First-principles data

Crystal; System; Functional; Remark; Imaginary vibrational frequency of H in the fixed host (lowest of three modes) [cm⁻¹]; Vibrational frequency of H in the fixed host (middle of three modes) [cm⁻¹]; Vibrational frequency of H in the fixed host (highest of three modes) [cm⁻¹]
an extra H atom in amorphous Ta4N; in one cell, at the highest saddle of the easiest endless path, with nearby atoms Ta 1.89, Ta 1.90, Ta 1.92 Å away; DFT (r2SCAN); a learned potential made the glass; 615; 1196; 1704